Simulation summary

r2SCAN meta-GGA gives Ti5Al2C2N [R-3m] a formation energy of -1.0 eV per atom.